Calculated properties

Crystal & Case & Theory & Remark & Result \\
\hline
hydroxylated m-ZrO$_2$($\bar{1}$11) slab with 4.5 bridge-bonded OH per nm² of surface & O atom (bonded to 2 H, and to Zr of the surface; donating an H bond to O) of intact adsorbed H2O, coverage 0.75 per nm² & PBEsol ΔSCF on r2SCAN+rVV10 geometries & not checked against measurements; a bond of the surface opens & core-level O 1s binding-energy shift (relative to O bonded to 2 H in gaseous H2O) -2.36 eV \\
the reaction Cu(hfac)(cod)* + H* → Cu(cod)* + Hhfac* on Al/Cu-terminated η2-CuAl(001) (axes b < c < a) & Hhfac: hexafluoroacetylacetone (enol), cod: 1,5-cyclooctadiene, hfac: hexafluoroacetylacetonate & rev-vdW-DF2 & this method missed its lab check; an adsorbed state has a lower form, perhaps behind a barrier; a lower path, on which other bonds change too, may exist; the path's real top is probably higher; probably too high; only an estimate, as no saddle converged & activation barrier from the separately adsorbed reactants 1.27 eV \\
Ru-for-Si substitutional defect at the coincidence heterointerface between C54 TiSi$_2$(001) and Ti-terminated TiN(111) & one solute atom per 1.38 nm², matched at 7:19 surface cells, rotated by 4.2°, TiN strained by -3.1% and -3.6%, with a the shortest axis and c the longest & DFT (r2SCAN) & this method missed its lab check; an idealized interface, with no sites tried inside the TiN; may depend strongly on the coverage; the host has moments that may be an artifact; the interface was relaxed in a higher electronic state; the conductor would break within itself first & Rice-Wang change in the work of separation per solute atom (negative if embrittling) (solute on the TiN fracture surface) 1.66 eV; change in the work of separation per area (solute on the TiN fracture surface) 0.19 J/m² \\
interstitial O near the interfaces of the Hf$_{0.5}$Zr$_{0.5}$O$_2$/SiO$_2$ stack on Si(001) & 0.9 Å into the amorphous SiO2 from interface 1, the upper (001) face of Si against SiO2, bonded to 2 Si at charge +1, bonded to 2 Si at charge -2 & hybrid DFT (HSE06) & one site in one model; one charge is only metastable; its rebonding leaves an atom further out short of a bond; the defect moves or rebonds away from this site; not converged with the cell's size; its depth differs with its charge; this method missed its lab check & transition level above valence band of Si (+1/-2) -0.16 eV; transition level below conduction band of Si (+1/-2) 1.29 eV; transition level above valence band of amorphous SiO2 (+1/-2) 3.73 eV; transition level below conduction band of amorphous SiO2 (+1/-2) 3.74 eV; transition level above valence band of amorphous Hf0.5Zr0.5O2 (+1/-2) 2.94 eV; transition level below conduction band of amorphous Hf0.5Zr0.5O2 (+1/-2) 2.37 eV \\
bare β-Ga2O3(010) & surface Ga atom (bonded to 3 O, and to O of the adsorbate; 0.2 Å below the adsorbate-free surface's top heavy atom) beside intact adsorbed MoO2Cl2, coverage 0.73 per nm² & r2SCAN ΔSCF on r2SCAN+rVV10 geometries & its lab check passed, but had no case like this; the surface is metastable, as it has a lower form; its calibration, in a metal, may not carry over; at best metastable, as a reacted form is lower & core-level Ga 2p3/2 binding energy (from the vacuum level of the adsorbate-free surface, calibrated to one measured line) 1122.72 eV \\
cubic dysprosium(III) oxide & Au interstitial ($\mathrm{Au_{i}}$), in the growth that favours it most, with chemical potentials relative to the elements of 0 eV for Au & r2SCAN with HSE06 band edges & a lower state may be missing; an unsure finite-size correction; the guest's 4f shell is frozen; not checked against measurements & formation energy with Fermi level at valence band top (charge +4) -1.31 eV; formation energy with Fermi level at valence band top (charge +3) -0.98 eV \\
interstitial O near the interface of amorphous HfO2 on amorphous In2O3 & 1.0 Å into the amorphous In2O3 from interface 1, bonded to 1 Hf + 2 In at charge +2, bonded to 2 Hf + 2 In at charge -2 & TASK & one site in one model; the defect moves or rebonds away from this site; not converged with the cell's size; its depth differs with its charge; the same calculation in HSE06 missed its lab check & effective correlation energy U (charge 0) 1.03 eV; effective correlation energy U (charge -1) -0.55 eV \\
first transition state for cleavage of the Ti–O bond in the TiO$_2$ cluster model Ti(OH)F$_2$-OTi(OH)$_3$ by HF$_2$⁻ in aqueous solution & 3 further explicit waters, etchant at 1 mol/L, a path on which the metal first binds the new group; at this point: Ti-F forms and H transfer & B3LYP-D4/C-PCM & - & Ti-O distance (bond to the leaving group) 1.769 Å; magnitude of the imaginary frequency 59 cm-1; Ti-F distance (forming bond) 2.999 Å; angle between the forming bond and the bond to the leaving group 72 degrees \\
baddeleyite-type hafnium dioxide & Hf-site W neighboring an O self-interstitial ($\mathrm{W_{Hf}}$–$\mathrm{O_{i}}$), charge +1, spin 1/2, about C1 symmetry, nucleus: O with 3 Hf at 2.03 to 2.17 Å, 2.58 Å from the atom with the most spin & r2SCAN on HSE06 geometries & this charge is never the stable one; in a test radical the isotropic part was over 25% off the all-electron value & isotropic ¹⁷O hyperfine coupling a -8.40 MHz; axial ¹⁷O hyperfine coupling b (A∥ = a + 2b) -5.60 MHz \\
Si(100)-(2×1) slab with one OH at the same end of every dimer in a row and one H at the opposite end & Sn atom (in Cl3Sn; bonded to 3 Cl, and to Si of the surface) of reacted SnCl4 (split into Cl3Sn (on Si) and Cl (on Si)), coverage 0.85 per nm² & r2SCAN ΔSCF on r2SCAN+rVV10 geometries & not checked against measurements; the surface is metastable, as it has a lower form; other products may be lower; less sure, as electrons probably drifted into a level that the hole pulls down & core-level Sn 3d5/2 binding-energy shift (relative to Sn bonded to 4 Cl in gaseous SnCl4) -3.40 eV; final-state (screening) part of the Sn 3d5/2 shift (relative to Sn bonded to 4 Cl in gaseous SnCl4) -1.96 eV \\
reaction Ir(hfac)(CO)$_2$* → Ir(CF$_3$C(O)CC(CF$_3$)O)(CO)$_2$* + H* on Ir(211) precovered with 2.2 B per nm² & 1.82 nm² cell, hfac: hexafluoroacetylacetonate & optB88-vdW//rev-vdW-DF2 & the same calculation in rev-vdW-DF2 missed its lab check on clean surfaces' barriers & activation barrier from the adsorbed reactant 1.31 eV; energy of the transition state relative to the gas-phase reactant -2.10 eV \\
amorphous oxide with a metal composition of In:Ga:Zn = 3:1:1 & O atom (bonded to 3 In; 2.80 Å from the defect) at an O vacancy holding two H (charge 0; as two H on metals; the missing O was bonded to 1 In and 2 Ga; nearest metals Ga at 2.0 Å, Ga at 2.2 Å, In at 2.7 Å, In at 3.4 Å and In at 3.6 Å) & DFT (r2SCAN) & not checked against measurements; a learned potential made the glass; with the core hole its sign may differ & initial-state O 1s binding-energy shift (relative to its element's mean in the defect-free film) -0.59 eV; initial-state O 1s binding-energy shift (relative to the same atom without the defect) 0.09 eV \\